DFT results

HSE06 gives the (100) surface of Ni2AgSn (space group Ama2) (8.8 Å film) a calculated band-gap energy of 0.00 eV.
PET-OMat-S (machine-learned potential) predicts that the Rh₂LaSbAs(100) surface (space group #129) (slab thickness = 4.4 Å) has a surface formation energy of 0.80 J/m².